RPBE run on diffusion of Ge within the plane of the Σ3 (111)/[1-10] symmetric tilt GB of FCC Cu (remark: the same calculation in r2SCAN missed its lab check) finished: activation energy Q for diffusion parallel to [1-10], incl. any defect formation = 1.51 eV, activation energy Q for diffusion parallel to [11-2], incl. any defect formation = 1.51 eV, activation energy in the easiest direction minus the bulk value = 0.00 eV, Ea,gb(min) − Ea,bulk + ΔE_seg = -0.01 eV
HSE06 run on beta-Ga2O3, Cd_Ga center, charge 0, spin 1/2, on the Ga site with 6 O at a mean 2.00 Å, about C1 symmetry, nucleus: O with 2 Ga at 1.80 to 1.81 Å and 1 Cd at 2.11 Å, 3.19 Å from the atom with the most spin finished: isotropic ¹⁷O HFCC = -10.7 MHz, electron–nuclear dipolar coupling constant T for ¹⁷O (A∥ = A_iso + 2T) = -8.24 MHz, eQV_zz/h at the ¹⁷O nucleus = 6.62 MHz, EFG asymmetry parameter η = 0.19, site spin magnetisation (Voronoi-cell integration) = 0.045 electrons, s contribution to the site's PAW-sphere spin magnetisation = 0.002 electrons
r²SCAN run on amorphous 1:4:1 indium-gallium-zinc oxide, Ga atom (neighbours O at 1.92, 1.94, 1.97, 2.00, 2.03 and 2.26 Å; nearest metal Ga at 2.74 Å), defect-free, melt-quenched sample 8 (remark: not checked against measurements; a learned potential made the glass) finished: Ga 1s XPS binding energy shift (initial-state approximation) referenced to the mean of all Ga sites in the defect-free film = -0.04 eV
r²SCAN on HSE06 geometries run on wurtzite AlN (space group P63mc), Ga on Al's site next to O on N's site, charge 0, spin 1/2, about Cs symmetry, nucleus: N with 4 Al at 1.89 to 1.90 Å, 3.6 Å from the atom with the most spin, mean of 2 alike (remark: this charge is never the stable one) finished: ¹⁴N NQCC = 0.26 MHz, site spin magnetisation (Voronoi-cell integration) = 0.013 electrons
r²SCAN on r²SCAN+rVV10 geometries run on clean Cu2O(111), surface O atom (bonded to 3 Cu, and to Al of the adsorbate; 0.4 Å below the adsorbate-free surface's top heavy atom) beside reacted AlMe2Cl (split into CH3AlCl (on Cu and O) and CH3O (with O from the slab, with no bond to the surface)), coverage = 0.81/nm2 (remark: another termination may be more stable; the surface is metastable, as it has a lower form; other products may be lower) finished: Bader charge on O in the ground state = -1.34 e, net Bader charge of the core-ionized oxygen atom, core-hole charge included = -0.86 e
r²SCAN on HSE06 geometries run on monoclinic HfO2, Al_Hf-Zr_Hf complex, charge 0, spin 1/2, about C1 symmetry, nucleus: O with 3 Hf at 2.02 to 2.16 Å, 2.93 Å from the atom with the most spin (remark: a lower, rearranged state exists) finished: eQV_zz/h at the ¹⁷O nucleus = -1.00 MHz, site spin magnetisation (Voronoi-cell integration) = 0.031 electrons
PBEsol run on layered hexagonal (held flat) GaN with Mg on 25% of the cation sites and Mo on 8.33% of the cation sites, stress-free, one quasi-random Ga32Mg12Mo4N48 cell (remark: not checked against measurements; an electronic state is unsure) finished: a-axis lattice parameter = 3.404 Å, lattice parameter c = 4.574 Å
DLPNO-CCSD(T)/CBS//B3LYP-D4 plus ωB97M-V/SMD solvation run on the aqueous reaction CH3C(O)OOH + Si(OH)3(Si(OH)3) → CH3COOH + Si(OH)3(OSi(OH)3), undissociated molecules at 1 mol/L in pure water, no explicit solvent (remark: checked against only a few measurements) finished: reaction Gibbs energy ΔrG at 25 °C = -601.7 kJ/mol
HSE06 run on HfZrO4 (space group Pc), S on O's site, on the O site with 2 Hf + 2 Zr neighbours at a mean 2.19 Å, net spin 0 μB at charge +6 and 1 μB at charge +5 (remark: it has rearranged away from the named sites; one charge is never the lowest (negative U); an unsure charge correction; the carrier changes its orbital on the way; a lower structure may be missing; such barriers missed their lab check, and real ones can be far lower) finished: electron capture barrier from Marcus theory (initial charge state +6) = 0.04 eV
r²SCAN+rVV10 run on (0001) surface of α-quartz SiO2 bearing 9.7 geminal silanols per nm², gain peak (mostly the O-H stretch of hydrogen-bonded OH bonded to Si; the higher in wavenumber of 2 such) in the infrared difference spectrum (after less before, reacting groups only, field normal to the surface, 20 cm-1 line width) of the step O-H* + SiMe3(NMe2) → O-SiMe3* + HNMe2, 1.4 nm² supercell (remark: not checked against measurements; the product may have lower forms) finished: IR band strength gained per cell, quoted for a single line with the same peak height = 1.1 km/mol
r²SCAN run on rock salt Zn0.67Mg0.33O with Se on 4.17% of the anion sites, zero pressure, one Zn32Mg16O46Se2 SQS (remark: not checked against measurements) finished: a-axis lattice parameter = 4.306 Å
r²SCAN on HSE06 geometries run on C (space group Fd-3m), N on C's site next to Si on C's site, charge 0, spin 1/2, about Cs symmetry, nucleus: C with 3 C at 1.48 to 1.49 Å, with the most spin finished: site spin magnetisation (Voronoi-cell integration) = 0.584 electrons
r²SCAN run on interstitial H atom close to the interface of a-Al2O3 with bixbyite-type In2O3(001), 2.3 Å into the bixbyite In2O3 from interface 1, bonded to 1 O at charge +1, bonded to 2 In at charge -1, Fermi level at the VBM of bixbyite In2O3, against H2 molecules (remark: one site in one model; its depth differs with its charge; not checked against measurements) finished: E_form(q = -1) = 3.34 eV
r²SCAN+rVV10 run on rearranged configuration of the OH-covered amorphous Al2O3 surface after exchange of 1.8 OH groups per nm² for Br, reaction OH(surface) + HBr(g) → Br(surface) + H2O(g), surface unit cell of 1.11 nm² (remark: not checked against measurements; a rebuilt layer, which a real surface needn't reach; one patch of a glass that a learned potential made) finished: mean reaction energy between 0.9 nm⁻² and this coverage = -0.03 eV
CCSD(T)//ωB97X-D3(BJ) run on gas-phase reaction SiHClI2 + HI → SiHI3 + HCl (remark: the same calculation in ωB97M-V missed its lab check on activation energies; its basis overbinds saddles with such heavy atoms, so the barrier is probably too low) finished: singlet TS enthalpy relative to isolated reactants (T = 298 K) = 168.0 kJ/mol
rev-vdW-DF2 run on RhCl3 adsorbed on Rh(111) already carrying 9.9 O adatoms per square nanometre, 1.01 nm² surface supercell (remark: the layer rearranges into a higher form than its reference, and a lower one may exist; the search may have missed a lower arrangement of the layer) finished: total net Bader charge summed over the adsorbate atoms = -0.11 e, change in work function due to adsorption = 0.13 eV, highest unscaled harmonic adsorbate frequency ω_max = 363 cm-1